La2B4O9 (P-1), (110) surface / DFT (r2SCAN) / γ_surf: 0.8 J/m^2
FeGa4Al (I4/mcm), (001) surface / DFT (r2SCAN) / vacuum work function: 4.2 eV